Computed values

Q: What does HSE06 on r2SCAN+rVV10 geometries give for a free-standing (001) slab of tetragonal (P42/nmc) Hf0.5Zr0.5O2 with 8 cation layers (indexed on a 3.6 × 3.6 × 5.2 Å cell, Hf and Zr in alternate planes, in-plane lattice relaxed, with areas as cut, bare) (remark: not checked against measurements; the film left that phase as it relaxed, and what it became depends on the search)?
A: The excess energy per surface area (mean of both faces, relative to the crystal) is 0.808 J/m², the energy relative to the bulk monoclinic (P21/c) phase is 285.9 meV per cation and the magnitude of the difference between its faces' vacuum levels is 0.01 eV.

Q: What does one-shot HSE06 on r2SCAN+rVV10 orbitals and geometries give for a free-standing (001) slab of tetragonal (P42/nmc) HfO2 with 6 cation layers (Miller indices referred to a 3.6 × 3.6 × 5.2 Å cell, 1 NH3 adsorbed per 25 Å² surface cell on each side) (remark: not checked against measurements; the film left that phase as it relaxed, and what it became depends on the search)?
A: The excess energy per surface area (mean of both faces, relative to the crystal and free NH3 at 0 K) is 0.423 J/m², the energy relative to the bulk monoclinic (P21/c) phase and free NH3 at 0 K is 267.4 meV per cation and the energy change from the bare film (per NH3 taken up, negative if favorable) is -1.443 eV.